Computed values

At the VASP (PBEsol with hybrid band edges) level, CdTe, doped with 10^17.5 cm⁻³ P and 10^17 cm⁻³ Cl, grown at 450 °C with anion share 0.3 shows a log10 of the holes per cm³ of 16.92, an acceptor level of 0.0498 eV, a log10 of the compensating charge per cm³ of 17.33 and a supersaturation of 0.245 eV.
According to r2SCAN, HfO2: polar orthorhombic HfO2 with 1 O and 2 Ti added, and 2 Hf removed, in charge state −2, structure 93fdd1 has an energy from the start of -0.34 eV.
At the rev-vdW-DF2 level, SrCd2Br6 (strontium cadmium bromide) in Pbcn, no. 60 shows a magnetic moment of 0.00 μB per atom.
At the PBE with harmonic transition-state theory and trapping level, dissolved hydrogen in rhodium containing 10 parts per million copper and held at 145 °C and +0.7 GPa (remark: positive pressure is hydrostatic tension) shows a log10 of the apparent D in m²/s of -12.09 and a log10 of the permeability in mol/(m s Pa^½) of -14.95.
According to r2SCAN+U, at the ground state's structure, PbCl2-type barium bromochloride has an estimated depth of Eu²⁺'s 5d level below the conduction band of 0.56 eV.
At the r2SCAN+rVV10 level, Sr3NiRh intermetallic in R3m, no. 160 shows a largest atomic moment of 0.25 μB, a magnetisation of 0.00 T, a size of the spin polarisation at Fermi level of 0.0 % and a lead of parallel spins over the best other order of -3 meV per magnetic atom.
At the r2SCAN+rVV10 level, Th3Co3Sb4 (thorium cobalt antimonide) in I-43d, no. 220 shows a theoretical band gap of 0.00 eV.
At the HSE06+D3 level, ZnInIO6 in P321 shows a theoretical least direct gap of 3.28 eV, a density of 6.41 g/cm³ and an energy above competing phases of 33 meV/atom.
According to r2SCAN+rVV10, rubidium germanium triiodide (RbGeI3) in Cc, no. 9 has a density of 4.37 g/cm³ and a cohesive energy of 2.72 eV/atom.
At the r2SCAN level, DyNiC2 in Amm2 (remark: 4f moments left out) shows a magnetic moment of 0.00 μB per atom.
According to r2SCAN, ErScOS2 in P4/nmm has a volume of 18.4 Å³ per atom.
According to LDA, Y2Be2SiO7 in P21 has a magnetic moment of 0.00 μB per atom.
According to HSE06, Li4TiS4 (lithium titanium sulfide) in I-42m, no. 121 has a theoretical least direct gap of 3.91 eV.
According to VASP (PBE, initial state), H2N–Si(NH)–CH2–Si–OH dimers at +1.5% strain has a O 1s shift of -0.59 eV, a N 1s shift of 0.35 eV, a Si 2p shift of the left atom of 0.58 eV and a Si 2p shift of the right atom of 0.34 eV.
According to HSE06+D3, rhombohedral cuprous iodide in R-3m, no. 166 has a formation energy of -0.27 eV per atom. As measured, CuI (F-43m) has a formation enthalpy of -67.8 kJ/mol (298.15 K).
At the r2SCAN+rVV10 level, the (2 1 0) surface plane of polonium(IV) oxide (PoO2) in Fm-3m, no. 225 (remark: perhaps lowered by a distortion) shows a surface energy of 0.82 J/m².